Calculated properties

## TiB2 [P6/mmm], H at a vacancy trap on the B sublattice, H next to 1 B
r²SCAN results
shortest H-B distance: 1.30 Å
distance of H from the nearest ideal B site (a vacated one): 0.66 Å